Within r2SCAN on an unrelaxed geometry taken from a crystal, gaseous Ni(C10H20N3S2)2 (C10H20N3S2 has SMILES CCN(CC)C(=S)N=C([S-])N(CC)CC) (from the crystal with space group P-1, 2 formula units per primitive cell) is found to have an energy of the S = 1 state relative to the S = 0 state of 123 kJ/mol.

gaseous Zr(C12H17)(C7H7) (C12H17 has SMILES C=C[CH-]C1=CCC2CC1C2(C)C, C7H7 has SMILES C1=CC=C[CH-]C=C1) (from the crystal with space group P212121, 4 formula units per primitive cell, an ordered model of a disordered crystal) was studied in r2SCAN on an unrelaxed geometry taken from a crystal, where its energy of the S = 1 state relative to the S = 0 state equals 186 kJ/mol.

gaseous Rh2(C11H19N2)4 (C11H19N2 has SMILES CC(C)(C)c1cc(C(C)(C)C)[n-]n1) (from the crystal with space group C2/c, 2 formula units per primitive cell) was studied in r2SCAN on an unrelaxed geometry taken from a crystal, where its energy of the S = 1 state relative to the S = 0 state equals 112 kJ/mol, its energy of the S = 2 state relative to the S = 0 state equals 311 kJ/mol and its energy of the S = 3 state relative to the S = 0 state equals 545 kJ/mol.

gaseous Nb2I10 (from the crystal with space group P-1, 1 formula unit per primitive cell) was studied in r2SCAN on an unrelaxed geometry taken from a crystal, where its energy of the S = 1 state relative to the S = 0 state equals 117 kJ/mol, its energy of the S = 2 state relative to the S = 0 state equals 240 kJ/mol and its energy of the S = 3 state relative to the S = 0 state equals 397 kJ/mol.